According to transition-state theory on optB88-vdW//r2SCAN+rVV10, the reaction N-H* + Ru(tmm)(CO)3 → N-Ru(CO)3(tmm·H)* (Ru(tmm)(CO)3 = tricarbonyl(trimethylenemethane)ruthenium) at a full inhibitor layer of benzoic acid (bound by PhCOOH + NH2* → C7H5O2* + NH3; 4.3 per nm²) on non-crystalline Si3N4 with 4.3 surface NH2 and 4.3 surface NH per square nanometer (surface cell area 1.16 nm², p = 10 Pa) (remark: not checked against measurements; from a constrained structure, not a true saddle; its edge-sharing tetrahedra may be unusually reactive; one patch of a glass that a learned potential made; the slab has a lower form; with estimated vibrations) has a Arrhenius activation energy of the reaction from the adsorbed state (250 °C) of 4.97 eV, a log10 of the rate constant of the reaction from the adsorbed state in s⁻¹ (250 °C) of -34.7 and a log10 of the reaction probability per collision (250 °C) of -46.9.
According to transition-state theory on HSE06-D3(BJ)//r2SCAN+rVV10, the reaction O-H* + Hf(OiPr)4 → O-Hf(OiPr)3* + iPrOH (Hf(OiPr)4 = tetraisopropoxohafnium) at a full inhibitor layer of bis(dimethylamino)dimethylsilane (bound by SiMe2(NMe2)2 + H* → SiC4H12N* + C2H7N; 2.1 per nm²), less one molecule per cell, on amorphous SiO2 surface with an OH density of 4.1 nm⁻² (surface cell area 1.45 nm², p = 10 Pa) (remark: not checked against measurements; an unconfirmed saddle; crowded by its periodic images; one patch of a glass that a learned potential made; the reference layer relaxed to a lower form; the slab has a lower form; with estimated vibrations) has a Arrhenius activation energy of the reaction from the adsorbed state (250 °C) of 0.22 eV and a log10 of the rate constant of the reaction from the adsorbed state in s⁻¹ (250 °C) of 9.4.